At the PET-OMat-S (machine-learned potential) level, the (100) surface of NiIrSi₂ (#31) (5.2 Å film) shows a surface energy γ of 1.84 J m⁻².
According to GGA-PBE, the (010) surface of ZrRuSi2 (Pmc21) (14.1 Å film) (remark: doubtful: it includes the strain energy of another functional's geometry) has a surface energy γ of 2.48 J m⁻².
At the LDA level, the (112̄0) surface of Sn₂SeTe (#166) (4.4 Å film) (remark: doubtful: it includes the strain energy of another functional's geometry) shows a surface energy γ of 0.30 J m⁻².
According to SCAN, the (010) surface of Ge₄Si₃C (#8) (5.6 Å film) (remark: doubtful: it includes the strain energy of another functional's geometry) has a surface energy γ of 0.96 J m⁻².
At the GGA-PBEsol level, the (112̄0) surface of L11 CuNi (#166) (3.7 Å film) shows a surface energy γ of 2.34 J m⁻².
According to PET-OMat-S (machine-learned potential), the (100) surface of PtCuAl4 (I422) (12.3 Å film) has a surface energy γ of 1.24 J m⁻².
According to r2SCAN+rVV10, the (100) surface of HfO₂ (#29) (10.5 Å film) (remark: doubtful: it includes the strain energy of another functional's geometry) has a surface energy γ of 1.87 J m⁻².
At the GGA-PBEsol level, the (110) surface of InCuAuLi (#216) (6.6 Å film) shows a surface energy γ of 0.87 J m⁻².
According to GGA-PBEsol, the (100) surface of orthorhombic ZnSiN₂ (13.1 Å film) has a surface energy γ of 2.09 J m⁻².
At the GGA-PBEsol level, the (101̄1) surface of Ca₂P (#166) (3.5 Å film) shows a surface energy γ of 0.60 J m⁻².
According to optB88-vdW, the (101) surface of TlSe-type TlInTe₂ (5.4 Å film) (remark: doubtful: it includes the strain energy of another functional's geometry) has a surface energy γ of 0.00 J m⁻².
At the MACE-MPA-0 (machine-learned potential) level, the (001) surface of pyrite-type PdSe₂ (9.4 Å film) shows a surface energy γ of 0.19 J m⁻².
At the GGA-PBE level, the (101̄0) surface of Sn₂AuNi (#164) (10.8 Å film) shows a surface energy γ of 0.76 J m⁻².
According to PBEsol+U, the (0001) surface of ilmenite TiNiO₃ (#148) (13.8 Å film) (remark: doubtful: it includes the strain energy of another functional's geometry) has a surface energy γ of 2.09 J m⁻².
According to BLYP+D3, the (112̄0) surface of AlGaSb₂ (#156) (8.8 Å film) has a surface energy γ of 0.59 J m⁻².
According to r²SCAN, the (001) surface of Sc₄YN₅ (#87) (6.8 Å film) has a surface energy γ of 1.25 J m⁻².
According to SevenNet-0 (machine-learned potential), the (001) surface of fcc Cd (13.5 Å film) has a surface energy γ of 0.38 J m⁻². When Cd (phase not stated) is measured, the mean surface energy is 0.67 J/m² (573 K).
According to SevenNet-l3i5 (machine-learned potential), the (010) surface of V₂CoSe₄ (#12) (8.3 Å film) has a surface energy γ of 0.60 J m⁻².
According to r²SCAN, the (112̄0) surface of beta-NaS (#194) (4.5 Å film) has a surface energy γ of 0.41 J m⁻².
At the r²SCAN level, the (112̄0) surface of TiNbN₂ (#156) (4.8 Å film) (remark: doubtful: it includes the strain energy of another functional's geometry) shows a surface energy γ of 1.37 J m⁻².
At the LDA level, the (001) surface of stishovite (SiO₂) (9.4 Å film) (remark: doubtful: it includes the strain energy of another functional's geometry) shows a surface energy γ of 3.19 J m⁻². Measurements on SiO2 (amorphous, fused silica) find a mean surface energy of 0.3 J/m² (approximate, solid-vapour).
At the PET-OMat-S (machine-learned potential) level, the (112̄0) surface of Hf₄C₃N (#166) (4.9 Å film) shows a surface energy γ of 3.45 J m⁻².
According to LDA, the (100) surface of TiO₂(B) (11.5 Å film) has a surface energy γ of 0.95 J m⁻². As measured, TiO2 (rutile, P42/mnm) has a mean surface energy of 2.2 J/m² (calorimetry).
According to PET-OMat-S (machine-learned potential), the (11-20) surface of WC-type VN (P-6m2) (8.2 Å film) has a surface energy γ of 3.10 J m⁻².